With r2SCAN, we obtain for a neutral O-site vacancy (V_O) in BaOsBiO₆ (P312, #149) (simulation box of 27 atoms) a DOS within ~0.4 eV of E_F of 0.184 states/eV per atom, a spin polarization ratio near the Fermi energy of 70.13 % and a net spin magnetisation per cell of 5 Bohr magnetons.

With rVV10, we obtain for a neutral Al vacancy (12-fold site) in NbCoAl5 (P4/mmm) (28-atom cell) a DOS within ~0.4 eV of E_F of 0.444 states/eV per atom.

With r2SCAN+rVV10, we obtain for the (100) surface of Co2NiAl5 (I4mm) (4.0 Å film) a DOS within ~0.2 eV of E_F of 0.612 states/eV per atom.

Calculations on a neutral N vacancy (next to 3 Ta, 1 Ti and 2 Zr) in ZrTiTa2N4 (Pmm2) (32-atom cell, from the pure elements) with MACE-MPA-0 (machine-learned potential) yield a defect formation enthalpy ΔH_f of 2.27 eV.

Calculations on the (11-20) surface of ScInSe2 (R3m) (3.8 Å film) with PBEsol yield an E_surf of 0.43 J/m².

Calculations on TiNb₂WCo₂ (I4mm, #107) with r2SCAN yield a DOS within ~0.4 eV of E_F of 1.041 states/eV per atom.

With HSE06, we obtain for Nb₂Mo₂O₉N (Imma, #74) (distant dopant pair) (remark: doubtful: it includes the strain energy of another functional's geometry) an energy of the pair relative to the two isolated defects of -0.054 eV.

With HSE06, we obtain for Sn incorporated on the In sublattice (Sn_In) (site 4 of 8) in In₄P₃As (P3m1, #156) (site fraction 1/24) a theoretical widest DOS gap near the Fermi level E_F of 0.713 eV and a theoretical ε(lowest unoccupied) − ε(highest occupied) of 0.000 eV.

With r2SCAN+SOC, we obtain for BaCaZn (P4/nmm, #129) (remark: doubtful: it includes the strain energy of another functional's geometry) a formation energy from the elements of -0.14 eV atom⁻¹.

With PBEsol+D3(BJ), we obtain for Ba₂STe (Pmmn, #59) a theoretical energy band gap of 1.45 eV.

With PBEsol, we obtain for Te incorporated on the vanadium sublattice (Te_V) in ZnV₂O₆ (C2, #5) (site fraction 1/8) a net spin magnetisation per cell of 1 Bohr magnetons and a highest spin moment of any atom of 0.134 Bohr magnetons.

Calculations on Se incorporated on the N sublattice (Se_N) (site 1 of 7) in Al₈N₇P (Cm, #8) (site fraction 1/14) with TASK yield a theoretical widest DOS gap near the Fermi level E_F of 0.462 eV and a theoretical ε(lowest unoccupied) − ε(highest occupied) of 0.000 eV.

With r2SCAN+SOC, we obtain for the (10-10) face of Mo₂C (P-31m, #162) (t_film = 18.0 Å) a theoretical energy band gap of 0.00 eV. In experiments on bulk MoC0.5 (alloy, β, hexagonal, P63/mmc), the band gap is 0 eV (a metal, no gap).

Calculations on Ba₂ScPd₄Sb₃ (P-4m2, #115) with optB88-vdW yield a DOS within ~0.4 eV of E_F of 0.568 states/eV per atom.

Calculations on a neutral P-on-Ga antisite in In3GaP3Sb (Amm2) (32-atom cell, from the pure elements) with r2SCAN+D3(BJ) (remark: doubtful: it includes the strain energy of another functional's geometry) yield a defect formation enthalpy ΔH_f of 2.41 eV.

Calculations on the (010) face of TiSiGe (Fdd2, #43) (t_film = 4.3 Å) with r2SCAN yield a work function Φ of 4.21 eV.